Computed values

| formula | symmetry | theory | result |
|---|---|---|---|
| YAgF4 | P3 | HSE | computed min. direct gap 4.75 eV; computed band gap in the presence of spin-orbit coupling 4.56 eV |
| AgCuS₄SiZn (010) | #7 | the study of adsorption in HSE06+D4 (starting from r2SCAN's structures) | CO adsorption energy (HSE06+D4) -0.57 eV |
| Y3HfN4 | R-3m | r²SCAN | net magnetic moment μ 0.00 μB per atom |
| Zr2MoO6 | P-1 | r2SCAN+U | shear modulus G 107 GPa; Young's modulus (Y) 279 GPa |
| O₃RbTi | #12 | r²SCAN | ΔEf -2.55 eV/atom |
| NaBiNi2Te2 | P63/mmc | r²SCAN | ΔEf -0.36 eV/atom |
| Be₃Cu (113) | #115 | r²SCAN | specific surface energy 2.47 J/m^2 |
| Al₄Be₁₅O₂₁ | #157 | r²SCAN | bulk modulus B0 213 GPa |